Task: estimate the r2SCAN meta-GGA result for the Ti-Nb-Pt compound Ti5NbPt6 (Cmmm).
Answer: density of states at the Fermi level 0.68 per eV per atom

Task: estimate the r²SCAN+rVV10 result for As3La6P2Se (C2/m).
Answer: density of states at the Fermi level 0.20 per eV per atom

Q: What does r2SCAN meta-GGA give for the Sr-Pt compound Sr3Pt2 (R-3)?
A: The density of states at the Fermi level is 0.39 per eV per atom.

Task: estimate the r²SCAN+rVV10 result for Sn2TaS2 (tin tantalum sulfide) (P63/mmc).
Answer: density of states at the Fermi level 0.36 per eV per atom

Task: estimate the r2SCAN meta-GGA result for the Co-Mn-Al compound Co2MnAl (P4/mmm).
Answer: density of states at the Fermi level 0.43 per eV per atom

Task: estimate the r²SCAN+rVV10 result for PtS2Te3Y6 (C2/m).
Answer: density of states at the Fermi level 0.33 per eV per atom

Q: What does r2SCAN meta-GGA give for Nb4FeGa (P4/mcc)?
A: The density of states at the Fermi level is 0.87 per eV per atom.

Q: What does r2SCAN meta-GGA give for the Sr-Mg-Zn-Sn compound SrMgZnSn2 (I-4m2)?
A: The density of states at the Fermi level is 0.27 per eV per atom.

Q: What does r2SCAN meta-GGA give for the Li-Tl compound Li3Tl2 (R-3m)?
A: The density of states at the Fermi level is 0.22 per eV per atom.

Task: estimate the r2SCAN meta-GGA result for the Mg-Fe-Rh-Al compound MgFeRh4Al2 (P4/mmm).
Answer: density of states at the Fermi level 0.16 per eV per atom

Task: estimate the r2SCAN meta-GGA result for the Ca-Ni-Pd-Ga compound Ca2NiPd3Ga4 (P-4m2).
Answer: density of states at the Fermi level 0.57 per eV per atom

Task: estimate the r2SCAN meta-GGA result for the Ni-Rh-Ir compound NiRh4Ir4 (I4/mmm).
Answer: density of states at the Fermi level 1.18 per eV per atom

Task: estimate the r2SCAN meta-GGA result for TiTaPd (P4/nmm).
Answer: density of states at the Fermi level 0.73 per eV per atom

Task: estimate the r2SCAN meta-GGA result for the Y-Ir-In compound Y3Ir2In (P4/mmm).
Answer: density of states at the Fermi level 0.44 per eV per atom

Task: estimate the r2SCAN meta-GGA result for Sr2Zn3Ge (strontium zinc germanide) (Fmmm).
Answer: density of states at the Fermi level 0.44 per eV per atom

Task: estimate the r2SCAN meta-GGA result for the Ni-Pd-Pt compound NiPd9Pt2 (P4/mmm).
Answer: density of states at the Fermi level 1.25 per eV per atom